Simulation summary

With DFT (r2SCAN), we obtain for TaPt₂ (Cmcm, no. 63) ([001]–[100] shear strain: +1.5%) an avg. NN distance r_NN of 2.719 angstrom, a shortest center-to-vertex distance in the Pt coordination polyhedron of 2.719 angstrom and a distance from platinum to the furthest atom in its first coordination sphere of 3.193 angstrom.
With DFT (r2SCAN), we obtain for Ag₂GeTe₃ (Imm2, no. 44) (same cell size and shape as Ag₂SiTe₃) an avg. NN distance r_NN of 2.645 angstrom and a ⟨d⟩ from the Ge site to its 4 NNs of 2.638 angstrom.
Calculations on rutile GeO₂ (uniaxial [110] strain of +2.4%, laterally clamped) with DFT (r2SCAN) yield an avg. NN distance r_NN of 1.886 angstrom, a shortest center-to-vertex distance in the Ge coordination polyhedron of 1.878 angstrom and a distance from germanium to the furthest atom in its first coordination sphere of 1.963 angstrom.
Calculations on IrSn (Pnma, no. 62) (same cell size and shape as IrGe) with DFT (r2SCAN) yield an avg. NN distance r_NN of 2.527 angstrom and a ⟨d⟩ from the Sn site to its 6 NNs of 2.551 angstrom.
With DFT (r2SCAN), we obtain for L12 CoPt₃ ([110]–[001] shear strain: +3.6%) an avg. NN distance r_NN of 2.702 angstrom, a shortest center-to-vertex distance in the Pt coordination polyhedron of 2.702 angstrom and a distance from platinum to the furthest atom in its first coordination sphere of 2.772 angstrom.
Calculations on CaSb₂SnO₆ (R3, no. 146) ([11̄00]–[0001] shear strain: +2.25%) with DFT (PBEsol) yield an avg. NN distance r_NN of 2.054 angstrom, a shortest center-to-vertex distance in the O coordination polyhedron of 2.019 angstrom and a distance from oxygen to the furthest atom in its first coordination sphere of 2.213 angstrom.
Calculations on ZnTiN2 (I-42d) (+2.25% shear strain between [001] and [100]) with DFT (r2SCAN) yield an avg. NN distance r_NN of 1.947 angstrom, a shortest center-to-vertex distance in the Zn coordination polyhedron of 2.036 angstrom and a distance from zinc to the furthest atom in its first coordination sphere of 2.047 angstrom.
With DFT (r2SCAN), we obtain for BaNiCu (P6̄m2, no. 187) (same cell size and shape as BaNiZn) an avg. NN distance r_NN of 2.777 angstrom and a ⟨d⟩ from the Cu site to its 3 NNs of 2.467 angstrom.
With DFT (r2SCAN), we obtain for Ba₂LaSbO₆ (Fm3̄m, no. 225) (same cell size and shape as Ba₂YSbO₆) an avg. NN distance r_NN of 2.186 angstrom and a ⟨d⟩ from the La site to its 6 NNs of 2.271 angstrom.
With DFT (r2SCAN), we obtain for MgLaPd₂Si (I4̄m2, no. 119) (same cell size and shape as MgLaPd₂Ga) an avg. NN distance r_NN of 2.721 angstrom and a ⟨d⟩ from the Si site to its 8 NNs of 2.755 angstrom.
With DFT (r2SCAN), we obtain for La2NiSn3 (Pmm2) (on the lattice of La2NiGe3) an avg. NN distance r_NN of 2.603 angstrom and a ⟨d⟩ from the Sn site to its 3 NNs of 2.491 angstrom.
With DFT (r2SCAN), we obtain for Ag₃AlB₈ (P6/mmm, no. 191) (same cell size and shape as Mg₃AlB₈) an avg. NN distance r_NN of 1.995 angstrom and a ⟨d⟩ from the Ag site to its 12 NNs of 2.521 angstrom.
With DFT (r2SCAN), we obtain for In₅Ga₂P₇ (I4̄m2, no. 119) (same cell size and shape as In₅Ga₂As₇) an avg. NN distance r_NN of 2.574 angstrom and a ⟨d⟩ from the P site to its 4 NNs of 2.593 angstrom.
Calculations on SrAgSi (P63/mmc) (on the lattice of SrCuSi) with DFT (r2SCAN) yield an avg. NN distance r_NN of 2.682 angstrom and a ⟨d⟩ from the Ag site to its 3 NNs of 2.357 angstrom.
Calculations on RbAgAlF₆ (C2, no. 5) (same cell size and shape as RbAgGaF₆) with DFT (r2SCAN) yield an avg. NN distance r_NN of 1.964 angstrom and a ⟨d⟩ from the Al site to its 6 NNs of 1.826 angstrom.
With hybrid DFT (HSE06), we obtain for 4H-SiC (P6₃mc, no. 186) ([0001]–[11̄00] shear strain: +3%) an avg. NN distance r_NN of 1.874 angstrom, a shortest center-to-vertex distance in the C coordination polyhedron of 1.871 angstrom and a distance from carbon to the furthest atom in its first coordination sphere of 1.894 angstrom.
Calculations on Si₄GeC₃ (P4̄3m, no. 215) ((001) plane strained biaxially by +1.6%, remaining dimensions unchanged) with DFT (r2SCAN) yield an avg. NN distance r_NN of 2.015 angstrom, a shortest center-to-vertex distance in the C coordination polyhedron of 1.986 angstrom and a distance from carbon to the furthest atom in its first coordination sphere of 1.990 angstrom.
With DFT (r2SCAN), we obtain for Mg₂NbAg₃ (P4/mmm, no. 123) (same cell size and shape as Mg₂NbPd₃) an avg. NN distance r_NN of 2.736 angstrom and a ⟨d⟩ from the Ag site to its 12 NNs of 2.823 angstrom.
Calculations on AgTeF₆ (Fm3̄m, no. 225) ((111) plane strained biaxially by +2.4%, remaining dimensions unchanged) with DFT (r2SCAN) yield an avg. NN distance r_NN of 2.038 angstrom, a shortest center-to-vertex distance in the F coordination polyhedron of 1.989 angstrom and a distance from fluorine to the furthest atom in its first coordination sphere of 1.989 angstrom.
Calculations on AgPbBr3 (Pm) (+2.4% biaxial strain in the (001) plane, other dimensions held) with DFT (r2SCAN) yield an avg. NN distance r_NN of 2.828 angstrom and a shortest center-to-vertex distance in the Br coordination polyhedron of 2.673 angstrom.
With DFT (r2SCAN), we obtain for Ba3In2O6 (I4/mmm) (+2% uniaxial strain along [110], other dimensions held) an avg. NN distance r_NN of 2.262 angstrom, a shortest center-to-vertex distance in the Ba coordination polyhedron of 2.571 angstrom and a distance from barium to the furthest atom in its first coordination sphere of 2.799 angstrom.
Calculations on NaSbSe2 (R-3m) (on the lattice of NaGdSe2) with DFT (PBEsol) yield an avg. NN distance r_NN of 2.910 angstrom and a ⟨d⟩ from the Sb site to its 6 NNs of 2.878 angstrom.
Calculations on ordered Mg₀.₅Zn₀.₅S₀.₇₅Se₀.₂₅ (Pm, no. 6) (uniaxial [010] strain of +1.6%, laterally clamped) with DFT (r2SCAN) yield an avg. NN distance r_NN of 2.389 angstrom, a shortest center-to-vertex distance in the Se coordination polyhedron of 2.461 angstrom and a distance from selenium to the furthest atom in its first coordination sphere of 2.568 angstrom.
Calculations on Ta3As (Pm-3n) (on the lattice of V3As) with DFT (r2SCAN) yield an avg. NN distance r_NN of 2.421 angstrom and a ⟨d⟩ from the Ta site to its 14 NNs of 2.733 angstrom.
Calculations on Mo₂P₃ (P6̄m2, no. 187) ((0001) plane strained biaxially by +2.25%, remaining dimensions unchanged) with DFT (r2SCAN) yield an avg. NN distance r_NN of 2.353 angstrom, a shortest center-to-vertex distance in the Mo coordination polyhedron of 2.430 angstrom and a distance from molybdenum to the furthest atom in its first coordination sphere of 2.498 angstrom.
Calculations on rock-salt InN (uniaxial [111] strain of +1%, laterally clamped) with hybrid DFT (HSE06) yield an avg. NN distance r_NN of 2.327 angstrom, a shortest center-to-vertex distance in the N coordination polyhedron of 2.327 angstrom and a distance from nitrogen to the furthest atom in its first coordination sphere of 2.327 angstrom.
With DFT (r2SCAN), we obtain for CsCl-type VRu ((110) plane strained biaxially by +3%, remaining dimensions unchanged) an avg. NN distance r_NN of 2.612 angstrom, a shortest center-to-vertex distance in the Ru coordination polyhedron of 2.612 angstrom and a distance from ruthenium to the furthest atom in its first coordination sphere of 2.664 angstrom.
With DFT (r2SCAN), we obtain for HgScAu2Si2 (P-6m2) (+4.5% biaxial strain in the (0001) plane, other dimensions held) an avg. NN distance r_NN of 2.712 angstrom, a shortest center-to-vertex distance in the Si coordination polyhedron of 2.543 angstrom and a distance from silicon to the furthest atom in its first coordination sphere of 2.850 angstrom.
With DFT (r2SCAN), we obtain for CaSnO3 (R-3) (+2% biaxial strain in the (0001) plane, other dimensions held) an avg. NN distance r_NN of 2.131 angstrom, a shortest center-to-vertex distance in the O coordination polyhedron of 2.081 angstrom and a distance from oxygen to the furthest atom in its first coordination sphere of 2.494 angstrom.
Calculations on Mg2Zn3CdS2Se4 (P1) (-4.5% biaxial strain in the (100) plane, other dimensions held) with hybrid DFT (HSE06) yield an avg. NN distance r_NN of 2.355 angstrom, a shortest center-to-vertex distance in the Mg coordination polyhedron of 2.361 angstrom and a distance from magnesium to the furthest atom in its first coordination sphere of 2.510 angstrom.
With DFT (r2SCAN), we obtain for Ti₂Al (Cmcm, no. 63) (same cell size and shape as V₂Al) an avg. NN distance r_NN of 2.598 angstrom and a first-shell ⟨d⟩ at the Ti site of 2.730 angstrom.
With DFT (r2SCAN), we obtain for B31 NiSi (uniaxial [001] strain of -3%, laterally clamped) an avg. NN distance r_NN of 2.251 angstrom, a shortest center-to-vertex distance in the Ni coordination polyhedron of 2.251 angstrom and a distance from nickel to the furthest atom in its first coordination sphere of 2.653 angstrom.